First-principles data

crystal	symmetry	case	theory	remark	result
YSr3O4	P2/c, #13	-	r2SCAN+rVV10	-	total magnetic moment per atom 0.00 μB per atom
Al4GeSiAs4	R3m, #160	-	DFT-HSE06	-	heat of formation -0.47 eV atom⁻¹
MgSnN2 (magnesium tin nitride)	P2_1/c, #14	wavelength: 470, thickness: 500, diameter: 20, bias: 1.2, gap: HSE06, bands: semilocal	a photodiode's simulation (drift-diffusion, with HSE06's gap and AMSET on r2SCAN's bands)	-	photodiode f_3dB 38.75 GHz; quantum efficiency at a wavelength of 470 nm 94 %; bandwidth-efficiency product (BEP) 36.24 GHz; J_sat 8110.4 A/cm²
VPtO4	C2/m, #12	temperature: 300	Boltzmann equation in PET-OMat, on a structure that the potential relaxed and DFT didn't	without scattering by spins	Tr(κ_L)/3 at 300 K (BTE, ML interatomic potential) 33.40 W/(m K); lattice thermal conductivity along the most conductive direction at 300 K from the Boltzmann transport equation with a machine-learned potential 66.05 W/(m K); Boltzmann-transport lattice thermal conductivity κ_l along the poorest-conducting direction at 300 K from a machine-learned force field 10.70 W/(m K); ratio of largest to smallest principal lattice thermal conductivity at 300 K from the phonon Boltzmann equation with a machine-learnt potential 6.17; average isotopically pure lattice thermal conductivity at 300 K (BTE, machine-learning potential) 33.60 W/(m K); MLIP lattice thermal conductivity in the a direction at 300 K from the phonon BTE 20.73 W/(m K)
Y4BS3	Pm-3m, #221	-	DFT-r2SCAN	-	V/N 20.6 A^3/atom
Sc2SiBSe	P63/mmc	(11-22) surface	DFT-r2SCAN	-	surface energy 1.29 J/m^2
ordered Zr0.2Ti0.8C	C2/m, #12	-	DFT-r2SCAN	-	V/N 10.8 A^3/atom
Al2SiAs2Se2	P-42m	(001) surface	r2SCAN+rVV10	may be polar	surface energy 0.74 J/m^2
Mg5FeC6O18	P-3, #147	-	DFT-r2SCAN	-	V/N 9.3 A^3/atom
Cd2HgMgS4	I-42m, #121	-	DFT-r2SCAN	-	electron density-of-states effective mass 0.19 m_e; hole density-of-states effective mass 1.87 m_e; smallest vertical gap to the next band up among states near the conduction band edge 2.29 eV; smallest principal value of the conduction-band effective mass tensor 0.19 m_e; effective electron mass m_n* in the direction of largest mass 0.20 m_e; absolute CBM offset between spin channels 0.00 eV
BiDy6O12(0001) surface	R-3, #148	-	DFT-r2SCAN	4f levels left out	ionization energy 6.42 eV
TlGe2Te3(11-20) surface	P-31m, #162	-	r2SCAN+rVV10	-	surface energy 0.34 J/m^2